First-principles data

TiPtTe4 (space group P-3m1), Bi substituting for Te (next to 3 Ti), 1 in 16 | rev-vdW-DF2 (remark: doubtful) | density of states within about 0.4 eV of the Fermi level 0.448 states/eV per atom
Ga3Al2N3As2 (space group Cm) | PET-OMat-S (machine-learned potential) | volume 15 Å³/atom
Sn3O4 (space group P21/c), Si substituting for Sn (3-fold site), 1 in 12 | r2SCAN+rVV10 | substitution energy -0.6 eV
Ga₂AlTe₃ (space group C2/m) | SevenNet-l3i5+D3(BJ) (machine-learned potential) | shear modulus (Hill average) 10.75 GPa | Young's modulus (Hill average) 27.67 GPa | Poisson's ratio (Hill average) 0.287
Ta4C2Se3S (space group Pm) | rVV10 | theoretical band gap 0.0 eV
ordered Cd₀.₂₅Hg₀.₇₅Te(11-20) (space group R3m), 11.5 Å thin film | DFT-PBEsol | electron affinity 4.4 eV
HfTaNbN₃ (space group P3m1), neutral vacancy on the tantalum sublattice (site 2 of 2), supercell size: 48 atoms | BEEF-vdW | density of states within about 0.4 eV of the Fermi level 0.291 states/eV per atom
Zn₄Al(0001) (space group R-3m), 10.9 Å thin film | DFT-PBEsol | surface energy 0.8 J/m2